Task: estimate the r²SCAN+rVV10 with HSE06 band edges result for rhombohedral Ga2O3(01-12)/orthorhombic ZnGeN2(010).
Answer: VBO (Ga2O3 relative to ZnGeN2) -1.59 eV and CBO (Ga2O3 relative to ZnGeN2) -0.22 eV

Task: estimate the r²SCAN+rVV10 result for CdI2-type PdTe2(0001)/hexagonal WSe2(0001).
Answer: shortest interfacial contact distance 3.58 Å and interface dipole 0.13 eV

Task: estimate the r²SCAN+rVV10 result for monolayer MoS2/Cu(100).
Answer: unrelaxed interfacial cleavage energy 1.091 J/m², sheet-to-surface distance 2.243 Å, contact work function 4.677 eV and change in E_vac after adding the 2D layer 0.109 eV

Task: estimate the HSE06 + spin-orbit coupling result for the In0.125Ga0.875As0.1875Sb0.8125/CdSTe (Te content 25%) interface on InAs(110).
Answer: VBO (In0.125Ga0.875As0.1875Sb0.8125 relative to CdS0.75Te0.25) 1.276 eV, theoretical bandgap of In0.125Ga0.875As0.1875Sb0.8125 0.394 eV and theoretical bandgap of CdS0.75Te0.25 1.378 eV

Task: estimate the r²SCAN+rVV10 result for Pmmn CuTe(001) on I4/mmm Bi2O2Se(101).
Answer: shortest interfacial contact distance 3.32 Å and interface dipole 0.12 eV

Q: What does r²SCAN+rVV10 with HSE06 band edges give for scheelite-type CaZnF4(001)/rhombohedral InF3(10-14)?
A: The VBO (CaZnF4 relative to InF3) is -0.24 eV and the CBO (CaZnF4 relative to InF3) is 1.15 eV.

Q: What does r²SCAN+rVV10 give for P21/m HfTe3(001) on Fddd SrN6(011)?
A: The shortest interfacial contact distance is 3.36 Å and the interface dipole is -0.17 eV.

Task: estimate the DFT-r2SCAN result for La_Co at the CoSi2(001)/Si0.5Ge0.5(001) interface (at a coverage of 1.62 × 10¹⁴ atoms cm⁻²) (remark: another sort of site lies lower; a lone dopant may differ; an idealized interface; this method failed its lab check).
Answer: electron injection barrier at the contact 0.33 eV and hole Schottky barrier height 0.27 eV

Q: What does DFT-HSE06 give for Si→In substitution at the ZrSi(001)/Si(111) junction interface (at a coverage of 1.95 × 10¹⁴ atoms cm⁻²) (remark: an idealized interface; the same calculation in r2SCAN failed its lab check)?
A: The ΔSBH for electrons (doped − undoped) is 0.39 eV.

Task: estimate the r²SCAN+rVV10 result for β-Ta2N(11-2-1)/InSe(0001) (P-6m2) (remark: this method failed a lab check: work of separation).
Answer: work of separation per unit area 1.53 J/m²

Task: estimate the r²SCAN+rVV10 result for hexagonal Zr3Al3C5(0001)/tetragonal AgAlS2(101) (remark: this method failed a lab check: work of separation).
Answer: work of separation per unit area 1.80 J/m²

Task: estimate the dielectric-dependent PBE0 result for the amorphous Ti0.9Al0.1O1.95/GaN interface (remark: a learned potential made the glass).
Answer: theoretical Eg of the dielectric 4.751 eV